PBEsol on rescaled r²SCAN geometries run on cubic Ir (space group #225), (111) cleavage through a layer of substitutional V on Ir sites, V coverage 3.91 atoms nm⁻² or 1 per 4 primitive 1×1 cells, no net cell charge, cleavage through a 2.22 Å interlayer gap (remark: the same calculation in r2SCAN missed its lab check; may be of another magnetic state) finished: change in relaxed work of separation per V atom (bulk-to-surface segregation energy, negative if embrittling) = 0.54 eV, change in relaxed work of separation ΔW_sep/W_sep,0 relative to the pure crystal = 6.4 %